Simulation summary

With DFT-LDA, we obtain for Ra2SO (Imm2) (remark: doubtful: it includes the strain energy of another functional's geometry) a mixing energy relative to RaO and RaS in the P63/mmc structure of 102.8 meV atom⁻¹.